Computed values

AuCuBaP₄ (Fdd2) by DFT-LDA (remark: doubtful: it includes the strain energy of another functional's geometry) => energy of mixing ΔE_mix (reference states: BaAu₂P₄ and BaCu₂P₄, both in space group Fddd) -1.100 meV atom⁻¹